orthorhombic Sc₂GeSi (space group No. 38), +1% equibiaxial strain in (001) by DFT-PBEsol → length of lattice vector a 3.724 Å, lattice constant b 4.004 Å, lattice parameter c 9.883 Å, D_calc 4.296 g/cm^3, mean NN distance 2.628 Å, minimum distance from Sc to its nearest neighbors 2.727 Å
tetragonal W₂GeSi₃ (space group No. 109), +2% [001] uniaxial strain by DFT-r2SCAN → length of lattice vector a 4.571 Å, lattice parameter c 16.10 Å, D_calc 10.36 g/cm^3, mean NN distance 2.621 Å, minimum distance from Si to its nearest neighbors 2.610 Å, maximum first-shell Si–neighbour separation r_max 2.742 Å
In5P4As (space group I-4m2) by DFT-PBE → length of lattice vector a 4.246 Å, lattice parameter c 29.96 Å, D_calc 4.753 g/cm^3, mean NN distance 2.592 Å
tetragonal Mn₆InGaN₂ (space group No. 123) by DFT-PBEsol → length of lattice vector a 3.771 Å, lattice parameter c 7.615 Å, D_calc 8.312 g/cm^3, mean NN distance 2.040 Å, minimum distance from Mn to its nearest neighbors 1.889 Å, maximum first-shell Mn–neighbour separation r_max 1.918 Å